Calculated properties

a Si vacancy near the interface of HfO2/SiO2 on Si0.75Ge0.25(001) strained to Si, 1.6 Å into the Si0.75Ge0.25 from interface 4, the lower (001) face of Si0.75Ge0.25 against SiO2, at a site bonded to 4 Si
functional: HISS
remark: one site in one model; shallow levels aren't counted; includes a wider rearrangement of the stack
stable charge state at the VBM of Si0.75Ge0.25: 0.00 e
favored charge state under n-type-limit conditions, EF = EC of Si0.75Ge0.25: -1 e